{"compound": "SnSi2", "space_group": "Pm", "method": "PBEsol", "cell length a [Å]": 7.111, "lattice constant b [Å]": 4.102, "lattice parameter c [Å]": 10.02, "mass per unit volume [g/cm³]": 3.975, "avg. NN distance rNN [Å]": 2.436, "lattice parameter β (conventional cell) [deg]": 90.24}
{"compound": "Y6As2Sb3Bi", "space_group": "C2/m", "method": "r2SCAN", "cell length a [Å]": 18.80, "lattice constant b [Å]": 4.307, "lattice parameter c [Å]": 8.649, "mass per unit volume [g/cm³]": 6.128, "avg. NN distance rNN [Å]": 2.985, "lattice parameter β (conventional cell) [deg]": 103.3}
{"compound": "SrIrGaO6", "space_group": "P312", "method": "r2SCAN", "cell length a [Å]": 5.166, "lattice parameter c [Å]": 5.360, "mass per unit volume [g/cm³]": 5.971, "avg. NN distance rNN [Å]": 1.984}
{"compound": "Ti3Rh6Fe2Co", "space_group": "C2/m", "method": "PBEsol", "cell length a [Å]": 8.991, "lattice constant b [Å]": 5.398, "lattice parameter c [Å]": 6.488, "mass per unit volume [g/cm³]": 9.844, "avg. NN distance rNN [Å]": 2.595, "lattice parameter β (conventional cell) [deg]": 93.45}
{"compound": "HgSnS", "space_group": "Cmcm", "system": "at 1 GPa", "method": "r2SCAN+rVV10", "cell length a [Å]": 3.741, "lattice constant b [Å]": 14.03, "lattice parameter c [Å]": 5.832, "mass per unit volume [g/cm³]": 7.623, "avg. NN distance rNN [Å]": 2.698, "distance from mercury to the closest atom in its first coordination shell [Å]": 2.916}
{"compound": "Cr2ZrS4", "space_group": "C2/m", "system": "FM", "method": "r2SCAN", "cell length a [Å]": 13.43, "lattice constant b [Å]": 3.526, "lattice parameter c [Å]": 6.195, "mass per unit volume [g/cm³]": 4.120, "avg. NN distance rNN [Å]": 2.444, "lattice parameter β (conventional cell) [deg]": 117.3}
{"compound": "Ni6In2SnSb", "space_group": "Pmm2", "method": "r2SCAN", "cell length a [Å]": 4.154, "lattice constant b [Å]": 5.147, "lattice parameter c [Å]": 7.209, "mass per unit volume [g/cm³]": 8.858, "avg. NN distance rNN [Å]": 2.479}
{"compound": "Na2TlNbO4", "space_group": "I-42m", "system": "biaxial ε∥ = +1%, (110) plane", "method": "HSE06", "cell length a [Å]": 5.868, "lattice parameter c [Å]": 7.961, "mass per unit volume [g/cm³]": 4.936, "avg. NN distance rNN [Å]": 2.091, "distance from thallium to the closest atom in its first coordination shell [Å]": 2.817, "longest center-to-vertex distance in the Tl coordination polyhedron [Å]": 3.333}
{"compound": "delta-U2Ti", "measured": "a = 4.817 Å (AlB2 type), density 15.22 g/cm³", "method": "r2SCAN", "cell length a [Å]": 4.750, "lattice parameter c [Å]": 2.784, "mass per unit volume [g/cm³]": 16.00, "avg. NN distance rNN [Å]": 2.756}
{"compound": "Ru2Co3Ni", "space_group": "Pm", "method": "r2SCAN", "cell length a [Å]": 6.056, "lattice constant b [Å]": 2.598, "lattice parameter c [Å]": 9.315, "mass per unit volume [g/cm³]": 10.26, "avg. NN distance rNN [Å]": 2.481, "lattice parameter β (conventional cell) [deg]": 104.8}
{"compound": "BaSr2RuSb2O6", "space_group": "P3m1", "method": "r2SCAN", "cell length a [Å]": 5.708, "lattice parameter c [Å]": 6.787, "mass per unit volume [g/cm³]": 6.530, "avg. NN distance rNN [Å]": 2.208, "distance from antimony to the closest atom in its first coordination shell [Å]": 2.025, "longest center-to-vertex distance in the Sb coordination polyhedron [Å]": 2.053}
{"compound": "Bi3SbO2S4", "space_group": "Cm", "system": "at 4.5 GPa", "method": "r2SCAN", "cell length a [Å]": 10.67, "lattice constant b [Å]": 3.854, "lattice parameter c [Å]": 10.61, "mass per unit volume [g/cm³]": 7.267, "avg. NN distance rNN [Å]": 2.404, "distance from oxygen to the closest atom in its first coordination shell [Å]": 2.189}
{"compound": "ordered Cu3Si0.5Ge0.5", "space_group": "Pmm2", "system": "uniaxial strain ∥ [100]: -3%", "method": "r2SCAN", "cell length a [Å]": 4.002, "lattice constant b [Å]": 5.266, "lattice parameter c [Å]": 4.529, "mass per unit volume [g/cm³]": 8.385, "avg. NN distance rNN [Å]": 2.495, "distance from silicon to the closest atom in its first coordination shell [Å]": 2.474}
{"compound": "ordered Ga0.5Al1.5NP", "space_group": "P3m1", "system": "biaxial ε∥ = -0.75%, (11-20) plane", "method": "r2SCAN", "cell length a [Å]": 3.486, "lattice parameter c [Å]": 11.45, "mass per unit volume [g/cm³]": 3.294, "avg. NN distance rNN [Å]": 2.054, "distance from aluminum to the closest atom in its first coordination shell [Å]": 1.887, "longest center-to-vertex distance in the Al coordination polyhedron [Å]": 2.336}
{"compound": "La3Ru2Ge3", "space_group": "C2/m", "system": "biaxial ε∥ = -1%, (010) plane", "method": "r2SCAN", "cell length a [Å]": 16.15, "lattice constant b [Å]": 4.515, "lattice parameter c [Å]": 5.202, "mass per unit volume [g/cm³]": 7.470, "avg. NN distance rNN [Å]": 2.710, "distance from germanium to the closest atom in its first coordination shell [Å]": 2.441}
{"compound": "CrAs2", "space_group": "Pnn2", "system": "at 5 GPa", "method": "r2SCAN", "cell length a [Å]": 5.357, "lattice constant b [Å]": 6.265, "lattice parameter c [Å]": 3.023, "mass per unit volume [g/cm³]": 6.606, "avg. NN distance rNN [Å]": 2.433, "distance from arsenic to the closest atom in its first coordination shell [Å]": 2.421}